Within r2SCAN+rVV10//rev-vdW-DF2, *CH2C(O)CHC(CH)O → *CH2C(O)CHC(C)O + *H over Ru(0001) (remark: not checked against measurements) is found to have a reaction energy (each species adsorbed separately) of -0.29 eV. The reaction AlMe3 → AlMe2* + Me* (AlMe3 = trimethylaluminium) at a full inhibitor layer of butanethiol (bound by BuSH → C4H9S* + ½ H2; 6.1 per nm²) on Cu(111) (clean surface) (1.48 nm² supercell) was studied in rev-vdW-DF2//r2SCAN+rVV10 (remark: not checked against measurements; the inhibitors move aside, over an unknown barrier), where its reaction energy (from the separated reactants to the adsorbed products) equals 2.81 eV. Al(N(CH3)2)(acac)* decomposition to Al(N(CH3)2)* + acac* over IrAl(110) (Al/Ir-terminated) (acac: acetylacetonate) was studied in optB88-vdW//rev-vdW-DF2 (remark: this method puts whole depositions too far uphill), where its reaction energy (each species adsorbed separately) equals 1.32 eV. CH2CNH(ads) → CH2CN(ads) + H(ads) on Si-terminated TaSi2(10-12) was studied in rev-vdW-DF2 (remark: not checked against measurements), where its reaction energy (each species adsorbed separately) equals 0.20 eV. dissociation of adsorbed Si2H6 into 2 adsorbed SiH3 on Mo(110) at an O precoverage of 8.0 nm⁻² (surface cell area 1.12 nm²) was studied in r2SCAN+rVV10//rev-vdW-DF2 (remark: not checked against measurements; the layer rearranges into a higher form than its reference, and a lower one may exist; an adsorbate has partly split; an adsorbed state may be short-lived; it may split as it lands), where its reaction energy (each species adsorbed separately) equals -0.37 eV. the reaction cyclo[CCH2CH2CH(O)CHCH2CH2CH]* → cyclo[CCH(O)CH2CH2CCHCH2CH2]* + H* on Rh(111) was studied in rev-vdW-DF2 (remark: not checked against measurements), where its reaction energy (each species adsorbed separately) equals -0.41 eV. Within optB88-vdW//rev-vdW-DF2, *SiH3 → *SiH2 + *H over Ir(111) (remark: not checked against measurements) is found to have a reaction energy (each species adsorbed separately) of -0.97 eV. the reaction MoH(Cp)* → Mo(Cp)* + H* on Si-terminated tetragonal MoSi2(112) was studied in rev-vdW-DF2 (remark: this method puts whole depositions too far uphill), where its reaction energy (each species adsorbed separately) equals -0.82 eV. The etch step (*N)2(*NH)Si(OH) + HF(g) + HF(g) → (*N)2(*NH)SiF + HF(g) + H2O(g) (HF replacing OH, with a second HF as the proton's relay) on β-Si3N4(0001) slab capped with 6.0 OH/nm² and 6.0 NH/nm² (1.50 nm² surface cell) was studied in RPBE//r2SCAN+rVV10 (remark: not checked against measurements; the surface is metastable, as it has a lower form), where its reaction energy (from the separated reactants to the separated products) equals -0.42 eV. The reaction [C2H3O2]* + Mo(CO)6 → [C2H3O2]Mo(CO)5* + CO at a full inhibitor layer of acetic acid (bound by AcOH + OH* → C2H3O2* + H2O; 3.4 per nm²) on amorphous SiO2 with 4.1 OH per nm² (1.45 nm² cell) was studied in ωB97M-V//r2SCAN+rVV10 (remark: not checked against measurements; one patch of a glass that a learned potential made; the slab has a lower form), where its reaction energy (from the separated reactants to the adsorbed products) equals 0.08 eV and its reaction energy (from the separated reactants to the separated products) equals 0.29 eV. Within rev-vdW-DF2//r2SCAN+rVV10, the ligand transfer F* + Hhfac → hfac* + HF, which hands hfac to a top Al atom (originally bonded to 3 O and 3 F) on surface-fluorinated α-Al2O3(0001), 15.3 F nm⁻² (1.37 nm² surface cell) (remark: not checked against measurements; the ligand ends on another atom) is found to have a reaction energy (from the separated reactants to the separated products) of 1.90 eV. *CH3N(CH)CH2CH(CH3)O → *CH3N(C)CH2CH(CH3)O + *H over Ni(111) was studied in optB88-vdW//rev-vdW-DF2 (remark: not checked against measurements), where its reaction energy (each species adsorbed separately) equals -0.78 eV. Within r2SCAN+rVV10//rev-vdW-DF2, the reaction CH3CC* → CH2CC* + H* on Co/Si-terminated CoSi(100) (remark: not checked against measurements; the slab's lower magnetic state isn't used) is found to have a reaction energy (each species adsorbed separately) of 0.43 eV. The reaction GeH3* → GeH2* + H* (decomposition of an adsorbed fragment; the group's H moves to a surface Si atom that is three or more bonds from its site, and its Ge atom bonds to a surface Si atom that is two bonds from its site) at the two atoms of one dimer (Si-GeH3 and Si-H) on otherwise clean silicon (001)-(2×1) surface (2.36 nm² surface cell) was studied in rev-vdW-DF2//r2SCAN+rVV10 (remark: not checked against measurements; the path was followed in a higher electronic state), where its reaction energy equals -0.51 eV. Within optB88-vdW//rev-vdW-DF2, Ni(TMEDA)Cl2* conversion to Ni(TMEDA)Cl* by reaction with AlCl3* (by-product AlCl4*) on the Al/Ni-terminated NiAl(110) slab (tmeda: tetramethylethylenediamine) (remark: this method puts whole depositions too far uphill) is found to have a reaction energy (each species adsorbed separately) of -0.59 eV.